C$_{10}$H$_{9}$BrClNO$_{2}$ (space group No. 4)
functional: r2SCAN+rVV10
K$_{0}$: 16 GPa